Computed values

Formula	Space group	Method	Energy separation between the two highest valence bands [eV]
tetragonal TlRb4F5	#79	DFT (r2SCAN)	1.53
antifluorite K2PtCl6	Fm-3m	r²SCAN+rVV10	0.00
monoclinic C10H8N12O2Zn2	#15	r²SCAN+rVV10	0.16
tetragonal K2Cs2OCl2	#139	r²SCAN+rVV10	0.00
orthorhombic LiCN (lithium cyanide)	#62	DFT (r2SCAN)	0.00
TeSe2	P21	r²SCAN+rVV10	0.00
beta-cuprous mercuric iodide	-	r²SCAN+rVV10	0.00
orthorhombic Ba(OH)I (barium hydroxide iodide)	#62	r²SCAN+rVV10	0.00